Simulation summary

Calculations on Sr2CaRuO6 (space group I4/m) (-0.8% biaxial strain in the (001) plane) with HSE12s (remark: doubtful) yield a calculated band-gap energy of 0.92 eV.
Calculations on tetragonal tin ditelluride (SnTe2) (space group I4/mcm) with r2SCAN yield a calculated band-gap energy of 0.00 eV.
Calculations on C13H17Br2N5O2Pt (space group P-1) with LDA yield a calculated band-gap energy of 1.55 eV.
With r2SCAN, we obtain for monoclinic Au8AgSn2 (space group C2/m) (uniaxially strained by -1.5% along [100]) a calculated band-gap energy of 0.00 eV.
Calculations on triclinic C4H5N3O5 (space group P-1) (at a pressure of 2 GPa) with r2SCAN yield a calculated band-gap energy of 2.67 eV.
Calculations on antiperovskite La3InN (+4.5% (001) biaxial strain) with vdW-DF-cx yield a calculated band-gap energy of 0.00 eV.
With LDA, we obtain for monoclinic Al2B4PAs5 (space group Cm) a calculated band-gap energy of 0.59 eV.
Calculations on rhombohedral LiIrSn2O6 (space group R3) (keeping the LiIrPb2O6 lattice) with HSE06 yield a calculated band-gap energy of 1.02 eV.
With CAM-B3LYP, we obtain for MgV2O2F8 (space group C2/m) (+1% biaxial strain in the (001) plane) a calculated band-gap energy of 8.86 eV.
With PBEsol+D3(BJ), we obtain for orthorhombic MgCu2GeTe4 (space group Pmm2) a calculated band-gap energy of 0.00 eV.
With HSE06+D3, we obtain for C7H8N4S (space group P21) (-3% biaxial strain in the (001) plane, other dimensions held) a calculated band-gap energy of 3.60 eV.
Calculations on orthorhombic selenium monoxide (SeO) (space group Ama2) with rev-vdW-DF2 yield a calculated band-gap energy of 0.44 eV.
Calculations on trigonal lithium hexafluoroplumbate(IV) (Li2PbF6) (space group P-31m) with r2SCAN0 yield a calculated band-gap energy of 6.40 eV.
With HSE12s, we obtain for tetragonal MnFe2Ni (space group P4/mmm) (+1.6% (001) biaxial strain) a calculated band-gap energy of 0.00 eV.
Calculations on α-tellurium(IV) oxide (space group P41212) (uniaxially strained by +2% along [001]) with LDA yield a calculated band-gap energy of 2.88 eV. Experimentally, unstrained TeO2 (α, P41212) has an optical gap of 3.75 eV.
With LDA, we obtain for C10H14O4Ni (space group P-1) a calculated band-gap energy of 1.05 eV.
With vdW-DF-cx, we obtain for tetragonal Sc2Pt11AuIn2 (space group I4/mmm) a calculated band-gap energy of 0.00 eV.
Calculations on trigonal Be4CdTe5 (space group P3m1) with GLLB-SC yield a calculated band-gap energy of 1.72 eV.
With HSE06, we obtain for tetragonal CeAsSb (space group P4/nmm) a calculated band-gap energy of 0.00 eV.
With AM05, we obtain for orthorhombic SrCuSe2 (space group Cmcm) (-2.4% (001) biaxial strain) a calculated band-gap energy of 0.00 eV.
With LDA, we obtain for BaSrCl4 (space group P4/mmm) (+1.6% biaxial strain in the (110) plane) a calculated band-gap energy of 5.06 eV.
With rVV10, we obtain for carbon dioxide-I (at a pressure of 4 GPa) a calculated band-gap energy of 6.82 eV.
With M11-L, we obtain for tetragonal Ni4BSi (space group P4/mmm) a calculated band-gap energy of 0.00 eV.
With rMGGAC, we obtain for orthorhombic magnesium aluminium oxide (MgAl2O4) (space group Cmcm) a calculated band-gap energy of 6.42 eV.